compound	symmetry	functional	remark	result
Au₂Na₆Zn	C2/m	DFT (r2SCAN)	-	magnetic moment 0.0 μB per atom
Fe₆IrSi	P4/mmm	DFT (r2SCAN)	-	formation energy -0.1 eV per atom
Se₄Ti₅	I4/m	DFT (r2SCAN)	the magnetic order is undecided	magnetic moment 0.0 μB per atom
Li2InAlSe4	I-4	r2SCAN+rVV10	-	lattice thermal conductivity in its best direction at 300 K by the Boltzmann equation in r2SCAN 8.33 W/(m K)
Ca₄Nb₂O₉	P3̄c1	a calculation of effective masses (r2SCAN on HSE06's structure, without spin-orbit coupling)	-	distance from the electrons' edge to the other spin's 0.00 eV; electrons' distance to the next band at their edge 0.03 eV; holes' least distance to the next band, among the states near their edge 0.00 eV; hole mass in the lightest direction 24.52 mₑ; distance from the holes' edge to the other spin's 0.00 eV; holes' distance to the next band at their edge 0.04 eV
(023) BGa₇N₈ surface	Cm	DFT (r2SCAN)	-	surface energy 1.7 J/m²
Sr3Ge2O7	I4/mmm	r2SCANh	without LO-TO splitting	highest zone-center phonon 694 cm⁻¹
antiperovskite CTlY₃	Pm3̄m	DFT (r2SCAN)	-	volume 24 Å³ per atom